r2SCAN+rVV10 run on C4H6DyFO6 (C2/m), (11-1) surface, ending in half a plane of H4O2 over H finished: perpendicular relaxation of the outermost oxygen atoms away from the slab's central plane = -0.11 angstrom